formula  space group  case  method  remark  result
orthorhombic Al6Ru  #63  -  r²SCAN+rVV10  -  density of states within about 0.4 eV of the Fermi level 0.256 states/eV per atom
orthorhombic Cu3Au13  #38  neutral gold vacancy (site 5 of 7), 32-atom cell  r2SCAN meta-GGA  -  density of states within about 0.4 eV of the Fermi level 0.265 states/eV per atom
orthorhombic GaIn2Mg3  #65  -  r2SCAN meta-GGA  -  density of states within about 0.4 eV of the Fermi level 0.344 states/eV per atom
Ti2Co4Al3  P-3m1  neutral Ti-on-Co antisite (8-fold site), 36-atom cell  HSE06 hybrid DFT  -  density of states within about 0.4 eV of the Fermi level 0.238 states/eV per atom; spin polarisation near the Fermi level 68.86 %; net spin moment of the cell 20.99 μB; largest spin moment on one atom 1.672 μB
tetragonal Ir2TaTi  #123  -  HSE06 hybrid DFT  -  density of states within about 0.4 eV of the Fermi level 0.249 states/eV per atom
orthorhombic Sn3Ge5C2  #44  -  DFT-LDA  -  density of states within about 0.4 eV of the Fermi level 0.196 states/eV per atom
tetragonal Ta2Se  #129  -  DFT-LDA  -  density of states within about 0.4 eV of the Fermi level 0.588 states/eV per atom
Co2PdPtNi5  Cm  -  HSE12  doubtful: the cell isn't fully relaxed  density of states within about 0.4 eV of the Fermi level 0.273 states/eV per atom; spin polarisation near the Fermi level -20.27 %; largest spin moment on one atom 2.593 μB